DFT results

Task: estimate the r²SCAN result for LiPt4InBi3 (space group P-6m2).
Answer: V/N 21 Å^3/atom